When gaseous WOCl4(py)⁺ (doublet, cation of: tetrachlorooxo(pyridine)tungsten) is calculated with ωB97X-D3(BJ), the tungsten–oxygen distance is 1.664 Å, the shortest W–Cl bond length (central atom to ligand) is 2.227 Å, the longest center-to-ligand W–Cl distance is 2.591 Å, the tungsten–nitrogen distance is 2.232 Å, the θ_min(Cl–W–Cl) is 62 ° and the maximum Cl-W-Cl angle is 152 °.
When the first reaction intermediate formed when the H2PO4⁻ ion cleaves the W-O bond of WO2(OH)-OWO2OH (a model cluster for WO3) in aqueous solution (3 further explicit waters, etchant at 1 mol/L, a path on which the metal first binds the new group; at this point: with the bond whole and a new group other than water on the metal) is calculated with B3LYP-D4/C-PCM, the interatomic distance r(W-O) for the bond to the departing group is 2.124 Å.